Calculated properties

[r2SCAN ΔSCF on r2SCAN+rVV10 geometries] hydroxylated anatase TiO2(001), with 4.7 terminal OH per nm², Ti atom (in C4H11O3Ti; bonded to 3 O, and to 2 O of the surface) of the adsorbed product of the step O-Ti(OEt)3* + H2O → O-Ti(OH)(OEt)2* + EtOH (earlier: Ti(OEt)4 monomer binds at O-H and loses OEt as EtOH), coverage 0.78 per nm² (remark: its lab check passed, but had no case like this; the real surface's full reconstruction is left out; the product may have lower forms; less sure for a transition metal in a compound): Ti 2p3/2 CLS relative to the substrate component = -0.67 eV, initial-state part of BE(Ti 2p3/2) − BE(substrate Ti 2p3/2) = -1.18 eV, screening component of the substrate-referenced titanium 2p3/2 binding-energy shift = 0.51 eV